First-principles data

DFT-r2SCAN predicts that CsRb$_{2}$AgF$_{6}$ in P2$_{1}$/c has an electric field gradient (EFG) V$_{zz}$ at cesium nuclei of -6.75 ×10²¹ V/m², a Cs-site field-gradient asymmetry parameter of 0.45, a modulus of the cesium nuclear quadrupole coupling e²Qq/h of 0.560 MHz, a highest Cs NQR frequency of 0.117 MHz, an electric field gradient (EFG) V$_{zz}$ at rubidium nuclei of 3.41 ×10²¹ V/m² and a Rb-site field-gradient asymmetry parameter of 0.82.

DFT-r2SCAN predicts that La$_{3}$Pd$_{2}$Sn$_{4}$ in C2/m has a Fermi-level DOS projected onto La 5d orbitals (per eV per La atom) of 0.73, a Fermi-level DOS projected onto La 4f orbitals (per eV per La atom) of 0.063, a Fermi-level DOS projected onto Pd 4d orbitals (per eV per Pd atom) of 0.25, a Fermi-level DOS projected onto Sn 5s orbitals (per eV per Sn atom) of 0.019 and a Fermi-level DOS projected onto Sn 5p orbitals (per eV per Sn atom) of 0.31.

DFT-r2SCAN predicts that Sc$_{4}$GaSiN$_{2}$ in P$\bar{6}$m2 has an intraband plasma frequency of 3.89 eV, a root mean square (RMS) electron velocity on the Fermi surface of 4.60 ×10⁵ m/s, a λ × ρ$_{0}$ of 15.8 ×10⁻¹⁶ Ω m², a smallest principal plasma frequency of 1.29 eV, a maximum plasma energy ħω_p of 4.68 eV and a ρλ product along the best axis of 11.1 ×10⁻¹⁶ Ω m².

DFT-r2SCAN predicts that Pd4Ag3Sb in I4/mmm has an interband part of Im ε(ω) at a photon energy of 3 eV of 9.0 and an interband part of Im ε(ω) at a photon energy of 5 eV of 5.5.